InTaO<sub>4</sub> (Cmmm, #65)
functional: HSE06+BSE
binding energy of the lowest direct exciton: 0.595 eV
refractive index at 589 nm with excitons: 2.208

Sr2ZnSi (Amm2)
functional: HSEsol
bulk modulus: 35 GPa

CdZrN<sub>2</sub> (R-3m, #166)
functional: HSE06 hybrid DFT
remark: doubtful: it includes the strain energy of another functional's geometry
energy of formation: -0.78 eV per atom

SrTiIrGa (F-43m, #216)
functional: TM
calculated smallest direct gap: 0.918 eV

SnCu (R-3m, #166)
functional: HSE06 hybrid DFT
calculated band gap: 0.00 eV

HfWCS (P-6m2, #187)
functional: PET-MAD-S 1.6 (machine-learned potential)
energy of formation: -0.78 eV per atom

Cd<sub>2</sub>Hg<sub>2</sub>ZnS<sub>5</sub> (R3m, #160), +1.5% biaxial strain in the (0001) plane, other dimensions held
functional: HSE06 hybrid DFT
lowest optical phonon at the zone centre (negative if imaginary): 25.05 cm⁻¹

chalcopyrite CuAlSe<sub>2</sub>, +1% biaxial strain in the (100) plane
functional: r2SCAN meta-GGA
lattice constant c: 11.16 Å
density: 4.735 g/cm³
mean distance to the nearest neighbour: 2.414 Å
shortest distance from Cu to its first shell of neighbours: 2.427 Å
longest distance from Cu to its first shell of neighbours: 2.428 Å
strain normal to the (100) plane: -1.192 %
lab value: unstrained CuAlSe2 (chalcopyrite, I-42d): a = 5.602, c = 10.95 Å, density 4.7 g/cm³

Na<sub>2</sub>SrSiO<sub>4</sub> (I-42m, #121)
functional: MACE-MPA-0 (machine-learned potential)
volume: 13.7 Å³ per atom

CsGeTlCl6 (P312)
functional: PBEsol+D3(BJ)
remark: doubtful: it includes the strain energy of another functional's geometry
energy of formation: -1.17 eV per atom

NaAlSn<sub>2</sub>O<sub>6</sub> (R3, #146)
functional: DFT (PBEsol)
bulk modulus: 153 GPa

K<sub>3</sub>CuAg<sub>2</sub>C<sub>6</sub> (C2/m, #12)
functional: HSE06 hybrid DFT
remark: doubtful: it includes the strain energy of another functional's geometry
energy of mixing from KCuC2 and KAgC2 in the P4/mmm structure: 0.634 meV/atom

TiMoGeC3 (P3m1), on the lattice of TiMoSiC3
functional: r2SCAN meta-GGA
lowest optical phonon at the zone centre (negative if imaginary): 62.41 cm⁻¹

BeCN2 (I-42d), at 3 GPa
functional: MVS
calculated band gap: 5.02 eV

IrPdCuGa (F-43m, #216), at 5 GPa
functional: r2SCAN meta-GGA
lowest optical phonon at the zone centre (negative if imaginary): 157.0 cm⁻¹

TiMoCN (P31m, #157)
functional: PET-OMAD-S (machine-learned potential)
volume: 10.6 Å³ per atom

HfPd<sub>4</sub>Au (F-43m, #216)
functional: DFT (PBEsol)
density of states within about 0.2 eV of the Fermi level: 0.413 states/eV per atom
shear modulus (Hill average): 72.39 GPa
Young's modulus (Hill average): 193.3 GPa
elastic constant C11: 271.8 GPa
elastic constant C12: 156.7 GPa
elastic constant C44: 84.36 GPa

Ti<sub>4</sub>FeNi (P4/mmm, #123)
functional: r2SCAN meta-GGA
remark: without LO-TO splitting
top optical phonon: 343 cm⁻¹

CaNaSCl (R3m)
functional: optPBE-vdW
energy of formation: -2.08 eV per atom

InGa<sub>3</sub>P<sub>2</sub>As<sub>2</sub> (P-4m2, #115)
functional: r2SCAN meta-GGA
bulk modulus: 75 GPa

Ag<sub>5</sub>Al (P4/mmm, #123), +1.5% uniaxial strain along [100]
functional: r2SCAN meta-GGA
remark: without LO-TO splitting
top optical phonon: 243 cm⁻¹

ordered ZnS<sub>0.25</sub>Se<sub>0.75</sub> (P3m1, #156), at 3 GPa
functional: DD-RSH-CAM
calculated smallest direct gap: 3.245 eV

Al4NSb3 (I-42m), +3% uniaxial strain along [110]
functional: r2SCAN-L
volume: 23.1 Å³ per atom

BaNbRhAs<sub>2</sub> (I-4m2, #119)
functional: MACE-MPA-0 (machine-learned potential)
shear modulus (Hill average): 26.77 GPa
Young's modulus (Hill average): 72.27 GPa
elastic constant C11: 118.3 GPa
elastic constant C12: 54.26 GPa
elastic constant C13: 65.96 GPa
elastic constant C33: 112.6 GPa